Formula	Space group	System	Method	Remark	Result
SrIrZnO5	C2/c	Cd substituting for Zn, 1 in 4	HSE06	-	substitution energy 1.42 eV
Pt₄S₃Se₅	-	two-dimensional crystal	HSE06	doubtful	ionization potential (IP) 6.09 eV
Mn2CoIrNi5	Cm	-	LAK	doubtful: it includes the strain energy of another functional's geometry	enthalpy of formation -0.13 eV/atom
AgSb₂Te₄	R3̄m	two-dimensional crystal, 2 layers thick	TM	-	DOS within ~0.2 eV of EF 0.457 states/eV per atom
Sc8N5	R-3m	neutral Sc vacancy (site 3 of 4), 52-atom cell	r2SCAN	-	DOS within ~0.4 eV of EF 0.417 states/eV per atom
TiBaAs₂O₈	C2/m	neutral point defect Ti_As, 36-site supercell	LDA+U	doubtful: the moment doesn't fit the electron count, so bands are partly filled on this k-mesh	total magnetization of the cell 0.716 μB; largest on-site spin moment 0.098 μB
MoV₂	-	film with its surfaces parallel to the (110) planes, with a thickness of about 11 Å	r2SCAN	-	workfunction 4.76 eV
In₃Pt₂Y₂(0 0 1) surface	C2/m	20.3 Å thick layer	PBEsol	-	DOS within ~0.2 eV of EF 0.622 states/eV per atom